Computed values

[LDA] tetragonal Pt4NiHg in P4/mmm (remark: without LO-TO splitting): highest zone-center phonon = 252 cm-1
[PET-OMat-S (machine-learned potential)] rhombohedral Lu6MoO12 (remark: without LO-TO splitting): highest zone-center phonon = 737 cm-1
[SevenNet-l3i5 (machine-learned potential)] tetragonal LaCuSb2O7Cl in P4/mmm (remark: without LO-TO splitting): highest zone-center phonon = 906 cm-1
[PET-OMat-S (machine-learned potential)] orthorhombic TiNbSb in Pnma (remark: without LO-TO splitting): highest zone-center phonon = 281 cm-1
[PET-OMAD-S (machine-learned potential)] orthorhombic TaMoAsSb in Imm2 (remark: without LO-TO splitting): highest zone-center phonon = 255 cm-1
[r2SCAN+D3(BJ)] tetragonal xenon difluoride in I4/mmm, at 4 GPa (remark: without LO-TO splitting): highest zone-center phonon = 501 cm-1
[PET-MAD-S 1.6 (machine-learned potential)] AlZr5C6 in C2/m (remark: without LO-TO splitting): highest zone-center phonon = 682 cm-1
[GGA-PBEsol] tetragonal MnCo2Ga3 in P4/mmm (remark: without LO-TO splitting): highest zone-center phonon = 264 cm-1
[PET-OMat-S (machine-learned potential)] NbWMoCo5 in Amm2 (remark: without LO-TO splitting): highest zone-center phonon = 271 cm-1
[GGA-PBEsol] trigonal GaAl2As3 in P3m1 (remark: without LO-TO splitting): highest zone-center phonon = 369 cm-1
[MACE-MPA-0 (machine-learned potential)] tetragonal Ta5RuGe2 in P-4m2 (remark: without LO-TO splitting): highest zone-center phonon = 185 cm-1
[CAM-B3LYP] cubic Mg6TiO8 in Fm-3m, +2% uniaxial strain along [001] (remark: without LO-TO splitting): highest zone-center phonon = 699 cm-1
[EAM (force field)] orthorhombic Pt2FePd in Imm2 (remark: without LO-TO splitting): highest zone-center phonon = 244 cm-1
[PET-MAD-S 1.6 (machine-learned potential)] tetragonal ScTaRuIn in P4mm (remark: without LO-TO splitting): highest zone-center phonon = 236 cm-1
[HSE06] orthorhombic PtCuAl2 in Cmme (remark: without LO-TO splitting): highest zone-center phonon = 401 cm-1
[MACE-MPA-0 (machine-learned potential)] cubic Nb8Ti3AlMo4 in Pm-3m (remark: without LO-TO splitting): highest zone-center phonon = 299 cm-1
[SOGGA11] orthorhombic TaCoPtAl5 in Pmm2 (remark: without LO-TO splitting): highest zone-center phonon = 368 cm-1
[PET-OMat-S (machine-learned potential)] rhombohedral Na2CdSnCl6 in R3 (remark: without LO-TO splitting): highest zone-center phonon = 231 cm-1
[PET-MAD-S 1.6+D3(BJ) (machine-learned potential)] triclinic C14H4I6N4 in P-1 (remark: without LO-TO splitting): highest zone-center phonon = 3184 cm-1
[r²SCAN] orthorhombic Ti3Pt in Cmcm (remark: without LO-TO splitting): highest zone-center phonon = 278 cm-1
[MACE-MPA-0+D3(BJ) (machine-learned potential)] monoclinic Ca4Zn2N2AsP in Pm (remark: without LO-TO splitting): highest zone-center phonon = 569 cm-1
[GGA-PBEsol] cubic LiLuNiGe in F-43m (remark: without LO-TO splitting): highest zone-center phonon = 402 cm-1
[GGA-PBEsol] tetragonal NpFe2Si2 in I4/mmm, +1.5% biaxial strain in the (001) plane (remark: without LO-TO splitting): highest zone-center phonon = 426 cm-1
[GGA-PBEsol] AuAg2Sb4 in C2/m (remark: without LO-TO splitting): highest zone-center phonon = 139 cm-1
[Stillinger-Weber (force field)] Cd3Hg3SSe5 in P3m1 (remark: without LO-TO splitting): highest zone-center phonon = 339 cm-1
[PET-OMat-S (machine-learned potential)] KIrS2 in P63/mmc (remark: without LO-TO splitting): highest zone-center phonon = 336 cm-1
[HSE06] Ni2PdIn2 in P3m1 (remark: without LO-TO splitting): highest zone-center phonon = 256 cm-1
[PET-MAD-S 1.6 (machine-learned potential)] MgCu2GeSe4 in I-42m (remark: without LO-TO splitting): highest zone-center phonon = 285 cm-1
[HSE06] tetragonal YFeIrSi2 in I-4m2 (remark: without LO-TO splitting): highest zone-center phonon = 441 cm-1
[HSE06] tetragonal TaV7 in I4/mmm (remark: without LO-TO splitting): highest zone-center phonon = 250 cm-1
[GGA-PBEsol] YTaN2O in Pmc21 (remark: without LO-TO splitting): highest zone-center phonon = 880 cm-1
[PET-OMat-S (machine-learned potential)] BaAg2GeS3Se in P21 (remark: without LO-TO splitting): highest zone-center phonon = 364 cm-1